a-InGaZnO (In:Ga:Zn = 2:1:2), O atom (bonded to 2 Ga and 2 Zn; 3.10 Å from the defect) at an O vacancy (charge 0; the missing O was bonded to 2 In and 1 Zn; nearest metals In at 1.7 Å, In at 1.9 Å, Zn at 2.0 Å, Zn at 2.9 Å and Ga at 3.6 Å) / HSE06 on r2SCAN geometries (remark: such values missed their lab check; a learned potential made the glass) / ¹⁷O C_Q -2.27 MHz
m-ZrO2, complex of a vacancy on the O sublattice and a Nb atom occupying a Zr lattice site, charge 0, spin 1/2, on the O site with 4 Zr at a mean 2.21 Å, about C1 symmetry, nucleus: Zr with 6 O at 2.03 to 2.31 Å, 3.35 Å from the atom with the most spin / hybrid DFT (HSE06) (remark: hardly checked against measurements for such a metal; the isotropic part lacks core polarization) / Zr-91 spin-dipolar hyperfine constant A_dip (A∥ = A_iso + 2A_dip) 1.57 MHz
Aurivillius-phase SrBi2Ta2O9 [Cmc21, orthorhombic], Cd atom occupying a Ta lattice site / hybrid DFT (HSE06) (remark: the host's gap is unsure) / ε(0/3−) − Ev 1.30 eV / Ec − ε(0/3−) 2.46 eV
Pt(CH3)2(CO)2–purge–SiH3CH3–purge sequence for thermal ALD of PtSi on the Si-terminated PtSi(011) substrate (lattice constants b < a < c), doses: 10 Pa for 2 s then 100 Pa for 10 s, with 5 s purges / a mean-field microkinetic model on r2SCAN+rVV10//rev-vdW-DF2 (worse than guessing on published processes) (remark: this model missed its lab check; growth from the precursor alone may be false; the model has no sink for the precursor's carbon, so any that stays limits growth; saturation is unsure, as dense layers rebuild the surface; no growth of PtSi, with solid SiO2 favoured; that may be false, as this functional puts deposition too far uphill) / net Pt growth per cycle at 200 °C 0.00 atoms/nm² / net Si growth per cycle at 200 °C 0.00 atoms/nm²
Σ5 (210)[001] symmetric tilt coincidence-site-lattice boundary in CsCl-type NiAl with W occupying the Ni site, substituting for Ni 2.7 Å from the boundary plane, one solute atom per 0.73 nm² / DFT (r2SCAN) (remark: not checked against measurements) / E_seg vs. substitutional solute in bulk NiAl (E_seg < 0: segregation favored) 0.01 eV
α-cristobalite SiO2(101) with 4.9 single silanols per nm², band of the Si-O stretch of OH bonded to Hf and Si (one mode per cell) at the reacting site before the step O-HfCl(OH)2* + H2O → O-Hf(OH)3* + HCl (earlier: HfCl4 binds at O-H and loses Cl as HCl, then H2O replaces the grafted group's Cl with OH, releasing HCl (twice)), 1.6 nm² cell / rev-vdW-DF2 (remark: not checked against measurements) / infrared band strength per cell for out-of-plane polarisation 35 km/mol
Al(CH3)3 adsorbed on the Ru(10-15) surface with 1.8 preadsorbed acetylacetonate ligands per nm², 1.69 nm² cell, acac: acetylacetonate / rev-vdW-DF2 / sum of net atomic Bader charges over the adsorbate 0.60 e / ΔΦ (after minus before adsorption) -0.01 eV / highest unscaled harmonic adsorbate frequency ω_max 3048 cm-1
sapphire (Al2O3), complex of a Zn atom occupying an Al lattice site and an Y atom occupying an Al lattice site, charge +1, spin 1, about C1 symmetry, nucleus: O with 2 Al at 1.89 to 1.91 Å, 1 Zn at 2.05 Å and 1 Y at 2.12 Å, 2.61 Å from the atom with the most spin / PBEsol on HSE06 geometries (remark: the sign means little, as η is near 1) / oxygen-17 quadrupole coupling constant (QCC) -3.08 MHz
short-circuited TiN(111)/Hf0.5Zr0.5O2(001)/TiN(111) capacitor with a polar Pca2_1 film and N-terminated electrodes, 8 cation planes thick, ordered alloy, rock-salt TiN strained to fit the film, abrupt single-domain model, polarization counted from cubic fluorite, with 1/2 O removed for each outermost cation at its top interface, polarized toward the top interface, at the interface that the polarization points toward / r2SCAN+rVV10 (remark: not checked against measurements; an electrode reconstructed; the film reconstructed here) / distance between the film's outermost cation plane and the first electrode plane 1.65 Å / electrode rumpling (first atomic layer) 0.21 Å / σ_Bader (electrode half next to the interface) -7.08 e/nm² / mean QTAIM charge of the outermost O atoms in the film -1.28 e / maximum protrusion of film oxygen beyond the film's outermost cations -0.28 Å
gaseous AlCl(OEt), name: chloro(ethoxo)aluminium / binary-encounter-Bethe (BEB) theory on G0W0 levels//ωB97X-D3(BJ) (remark: not checked against measurements) / electron energy at the ionization cross section maximum 71 eV
Ta(NMe2)5 adsorbed on bare β-Si3N4(0001), coverage 0.67 per nm², intact / r2SCAN+rVV10 (remark: the surface is metastable, as it has a lower form; at best metastable, as a reacted form is lower in r2SCAN+rVV10) / E_def,surf 2.08 eV / ΔE_def of the adsorbate 4.36 eV / interaction energy (E_int) of the distorted fragments, adsorbate and surface -10.53 eV / nonlocal vdW term of the adsorption energy -1.18 eV
4H-SiC(000-1), with one H on each top C atom, after adsorbing 12.2 O per nm², 0.98 nm² cell / r2SCAN+rVV10 (remark: a rebuilt layer, which a real surface needn't reach; on the hexagonally stacked one of this polytype's two terraces) / average Bader partial charge on added O with 2-fold Si coordination and at least one bonded Si more than 0.6 Å above it -1.70 e / average distance between added O and its bonded Si neighbors (2 in all, at least one more than 0.6 Å above it) 1.624 Å
a-InGaZnO (In:Ga:Zn = 3:2:1), Ga atom (neighbours O at 1.82, 1.87 and 1.90 Å; H at 1.65 Å; nearest metal In at 3.23 Å; 1.65 Å from the defect) at an O vacancy holding two H (charge +2; as one H on metal and a hydroxyl; the missing O was bonded to 2 In, 1 Ga and 1 Zn; nearest metals Zn at 1.8 Å, Ga at 1.9 Å, In at 2.8 Å, In at 2.8 Å and In at 3.2 Å) / HSE06 ΔSCF on r2SCAN geometries (remark: not checked against measurements; a learned potential made the glass; without the cell's charged background, about 0.2 eV higher per unit of positive charge) / Ga 2p core-level shift (CLS) from the mean Ga binding energy in the pristine film 0.32 eV
In-Ga-O in the amorphous phase (In:Ga at. ratio 1:1), Ga atom (bonded to 5 O; 3.72 Å from the defect) at an O vacancy holding two H (charge +2; as one H on metal and a hydroxyl; the missing O was bonded to 2 In and 2 Ga; nearest metals Ga at 2.0 Å, In at 2.3 Å, Ga at 2.3 Å, In at 3.0 Å and In at 3.3 Å) / LAK on r2SCAN geometries (remark: such values missed their lab check; a learned potential made the glass; the sign means little, as η is near 1) / ⁷¹Ga C_Q -6.7 MHz
hydroxylated m-HfO2(-111) (2.3 terminal OH and 2.3 μ-OH per nm²), band of the bend of OH bonded to two Hf (the 5th highest in wavenumber of 6 such; one mode per cell) at the reacting site after the step O-H* + TaCl5 → O-TaCl4* + HCl, 1.3 nm² cell / rev-vdW-DF2 (remark: such values missed their lab check in r2SCAN+rVV10; the product may have lower forms; less sure, as it couples to atoms that were held) / harmonic normal-mode frequency 791 cm-1
clean iridium (111) surface, ordered monolayer of the alcohol C18H38O (R-OH → RO* + ½ H2, R = octadecyl), 4.49 molecules per nm², 2 per cell / optB88-vdW on rev-vdW-DF2 geometries (remark: not checked against measurements; a thicker slab probably binds a little more strongly) / energy of reaction per attached molecule starting from the unfunctionalised substrate and the gas (negative if downhill) -2.11 eV